First-principles data

r2SCAN+rVV10 run on LuNi2B2C (I4/mmm) finished: electronic DOS in a window of about ±0.2 eV centered on the Fermi energy = 0.479 states/eV per atom